[GGA-PBEsol] Zr at the (21-31) twin boundary in hcp Ru, one solute atom per 0.93 nm² (remark: the same calculation in r2SCAN missed its lab check): segregation energy from a substitutional site in bulk Ru (negative if bound) (most stable site) = -1.34 eV